Re₂Si (Pnma) | r²SCAN | mean atomic volume 13.8 A^3/atom
SrCa₄O₅ (I4/m) | diffusion Monte Carlo on cohesion (with LDA's fixed nodes) | diffusion Monte Carlo cohesive energy 5.39 eV per atom
Mn₇Ir (Fm3̄m), (211) face | r²SCAN | γ_surf 2.01 J/m²
Y₂ScZrO₅N (P6̄m2) | HSE06 | computed lowest direct bandgap 3.33 eV
Bi2WO7 (C2) | r²SCAN+rVV10 | net spin moment 0.00 μ_B/atom
MnCoB (Pnma), (013) surface | r²SCAN | work function φ 4.58 eV
Mo₂Fe₂GeSi (Pmc2₁) | r²SCAN | formation energy per atom -0.16 eV per atom
Cu₅Te₂F (P1) | r²SCAN+rVV10 | ρ_calc 7.20 g/cc | energy above the convex hull of competing phases 34 meV/atom | atomization energy per atom 3.68 eV per atom | N(EF) 0.21 per eV per atom
MgZnSe2 (Pna21), light: 405, lifetime: 1, gap: HSE06, bands: semilocal | HSE06, with r²SCAN's spin-orbit correction | computed cell absorber Eg 2.92 eV
Cu₃AlP₂ (R3m) | r²SCAN+rVV10 | ρ_calc 4.85 g/cc | energy above the convex hull of competing phases 282 meV/atom | atomization energy per atom 3.89 eV per atom | N(EF) 0.32 per eV per atom
Ni₂Pd₂Au (P4/mmm) | r²SCAN | ρ_calc 12.72 g/cc | energy above the convex hull of competing phases 44 meV/atom | atomization energy per atom 4.19 eV per atom | N(EF) 0.70 per eV per atom
CoP (Pnma) | anisotropic Eliashberg theory in PBEsol | superconducting critical temperature Tc (anisotropic Migdal–Eliashberg) 0.0 K